Simulation summary

bare TiN(100) slab, reaction MoO2Cl2 → MoO2Cl2* (between the inhibitors) at a full inhibitor layer of 2,2,6,6-tetramethyl-3,5-heptanedione (enol) (bound by Hthd → C11H19O2* + ½ H2; 1.7 per nm²), 1.78 nm² supercell by r²SCAN+rVV10 (remark: not checked against measurements; its electronic state is in doubt; the adsorbed precursor is ionized, so this holds only at about one per cell; the top may be a constrained point on the way into the layer) => Ea from the adsorbed state 0.21 eV
non-crystalline HfO2 with 6.7 surface OH groups per square nanometer, reaction O-H* + Si2H6 → O-SiH3* + SiH4, 1.19 nm² supercell by r²SCAN+rVV10 (remark: this method missed its lab check on barriers; one patch of a glass that a learned potential made) => Ea from the adsorbed state 0.94 eV, ETS relative to the separated reactants 0.34 eV